PET-OMat-S (machine-learned potential) run on tetragonal Co3 Fe4 (space group I4/mmm) (remark: without LO-TO splitting) finished: highest phonon wavenumber at q = 0 (without LO–TO splitting) = 289 cm^-1
HISS run on CaSc2Zn9 (space group C2/m), (100) surface, 4.3 Å film finished: WF = 3.84 eV
SevenNet-0 (machine-learned potential) run on Ba2ZnAsBi (space group P21/m) finished: G_H = 11.15 GPa, VRH Young's modulus = 29.25 GPa, maximum zone-centre phonon frequency ω_max of the modelled cell = 205.7 cm^-1, Poisson's ratio (Hill) = 0.312, longitudinal sound velocity v_l (polycrystalline) = 2.720 km s⁻¹, isotropic aggregate V_S = 1.422 km s⁻¹
PBEsol+DMFT run on CaRh2B2 (space group Fddd) finished: largest persistent d-electron local moment in the paramagnet = 0.000 μ_B, largest instantaneous d-shell magnetic moment = 1.210 μ_B, m*/m_band = 1.031
HISS run on orthorhombic Ag2 Se3 Si1(100) surface (space group Cmc21), t_film = 12.0 Å finished: electron affinity (EA) = 3.76 eV
r2SCAN+D3(BJ) run on trigonal Hf1 S2 Se2 Sn1 (space group P3m1), Ta substituting for Sn (Ta(Sn)) (next to 6 Se), substituted fraction x = 1/8 finished: a = 3.720 Å, cell length c = 24.24 Å, ⟨d_NN⟩ (dopant site, 6-fold coordination) = 2.594 Å, per-atom volume change ΔV/V_0 = -0.457 %
r2SCAN+SOC run on tetragonal Cu2 Gd1 Ge2(100) surface (space group I4/mmm), t_film = 6.0 Å (remark: doubtful: it includes the strain energy of another functional's geometry) finished: surface energy σ = 1.52 J/m²
PET-OMAD-S (machine-learned potential) run on monoclinic C9 Ge5 Si2 (space group Pm), neutral vacant C site (Va(C)) (site 1 of 9), supercell size: 32 atoms, reference: pure elements finished: formation energy = -0.52 eV
r²SCAN run on tetragonal Al2 Cu4 Sc1 Ti1 (space group P4/mmm), neutral Sc antisite on the Cu site (Sc(Cu)), 32 atoms/cell finished: density of states N(E) averaged over approximately E_F ± 0.4 eV = 0.410 states/eV per atom
GGA-PBEsol run on LiAgLu2Te4 (space group P2/m) finished: atomic volume = 26.4 Å3/atom
vdW-DF2 run on MnPdNiAu (space group I-4m2), Ag substituting for Ni, 1 in 8 finished: density of states N(E) averaged over approximately E_F ± 0.4 eV = 0.799 states/eV per atom, spin polarization near the Fermi level = 2.25 %, largest local spin magnetic moment μ_spin = 3.905 μ_B
GGA-PBEsol run on tetragonal magnesium boron nitride (space group P4/mmm), Sc substituting for Mg (Sc(Mg)) (4-fold site), substituted fraction x = 1/24 finished: substitution energy E_sub = -1.80 eV
HSE06 run on orthorhombic Mg2 O3 V1 (space group Immm) finished: calculated maximum gap around the Fermi energy = 3.274 eV, calculated electronic gap between occupied and empty levels = 3.274 eV, largest local spin magnetic moment μ_spin = 2.338 μ_B
LDA run on IrNiO4 (space group I41md), (110) surface, 8.8 Å film finished: total magnetic moment per atom = 0.00 μB/atom
WC run on tetragonal Ga1 La1 Rh1(100) surface (space group P4/nmm), t_film = 10.7 Å finished: calculated band-gap energy = 0.00 eV
r²SCAN run on monoclinic C5 F1 Ti6 (space group C2/m), N substituting for C (N(C)) (site 2 of 3), substituted fraction x = 1/20 finished: substitution energy E_sub = -1.83 eV
AM05 run on Pd4Ag5 (space group I4/mmm), Cd substituting for Ag (next to 6 Ag and 6 Pd), 1 in 15 (remark: doubtful) finished: density of states N(E) averaged over approximately E_F ± 0.4 eV = 0.492 states/eV per atom
GGA-PBEsol run on tetragonal Ru4 Sc1 V3 (space group P4/mmm), Ti substituting for vanadium (Ti(V)) (site 2 of 3), substituted fraction x = 1/12 finished: substitution energy E_sub = -1.13 eV
GGA-PBEsol run on orthorhombic B5 N4 P1 (space group Imm2), C substituting for N (C(N)) (site 2 of 2), substituted fraction x = 1/20 finished: substitution energy E_sub = 1.72 eV
r2SCAN+D3(BJ) run on 1T-hafnium disulphide, freestanding sheet, 1-layer finished: CBM effective mass = 0.45 m₀
HISS run on Ca2LaYGa4Si4 (space group C2/m) finished: calculated band-gap energy = 0.00 eV
HSE03+SOC run on tetragonal Al2 Ni1 Ta1 (space group P4/mmm) finished: density of states N(E) averaged over approximately E_F ± 0.2 eV = 0.337 states/eV per atom, Fermi velocity averaged over the Fermi surface = 5.385 10⁵ m/s
r²SCAN run on BaScCuTe3 (space group P21/m), Sb substituting for Te (next to 3 Sc), 1 in 18 finished: a = 9.173 Å, unit-cell edge length b = 4.311 Å, cell length c = 9.775 Å, ⟨d_NN⟩ (dopant site, 3-fold coordination) = 2.900 Å, per-atom volume change ΔV/V_0 = -0.078 %
HSE06 run on monoclinic ordered Sn0.5Ge0.5Se0.625Te0.375 (space group Pm), freestanding sheet, 2-layer-thick film (remark: doubtful) finished: electron affinity (EA) = 3.71 eV
HSE06 run on tetragonal Nb1 Sn1 Ti2 (space group P4/mmm) finished: density of states N(E) averaged over approximately E_F ± 0.4 eV = 0.679 states/eV per atom
LDA run on rhombohedral Ni1 Ru3 Sc2 (space group R-3m) finished: density of states N(E) averaged over approximately E_F ± 0.4 eV = 0.867 states/eV per atom
r²SCAN run on hexagonal Co1 Cu1 Ru2(11-20) surface (space group P-6m2), t_film = 5.2 Å finished: density of states N(E) averaged over approximately E_F ± 0.2 eV = 1.074 states/eV per atom, spin polarization near the Fermi level = 10.77 %, largest local spin magnetic moment μ_spin = 2.165 μ_B
r2SCAN+SOC run on rhombohedral Al2 Cu3 Ni3 (space group R3m) finished: density of states N(E) averaged over approximately E_F ± 0.4 eV = 0.517 states/eV per atom
HSE06 run on rhombohedral I6 In1 Sr2 Tl1 (space group R3), neutral vacant Sr site (Va(Sr)) (site 1 of 2), 30 atoms/cell finished: average outward relaxation of the first-neighbor shell around the defect = 0.232 Å, largest displacement magnitude among host-lattice atoms = 0.860 Å
r2SCAN+SOC run on cubic Cu4 Pb5 Sn3 (space group P-43m) finished: formation energy = 0.17 eV per atom
SOGGA run on Hf1 Nb1 S8 Sn2, neutral vacant S site (Va(S)) (site 5 of 8) in a sheet, supercell size: 36 atoms, reference: pure elements (remark: doubtful: it includes the strain energy of another functional's geometry) finished: formation energy = 1.78 eV
r2SCAN+SOC run on orthorhombic ordered CsCuS0.5Se0.5(010) surface (space group Amm2), t_film = 8.0 Å (remark: doubtful: it includes the strain energy of another functional's geometry) finished: surface energy σ = 0.32 J/m²